Task: estimate the RPBE on r2SCAN geometries result for vacancy-assisted palladium migration in molybdenum nitride (MoN) [Pnma] (on the Mo site, paired with a V_Mo, axes b < c < a) (remark: not checked against measurements; the perfect host can distort, which makes this less sure; a structure wasn't relaxed in its final electronic state).
Answer: solute–vacancy binding enthalpy at 0 K (positive when the pair is bound) 0.30 eV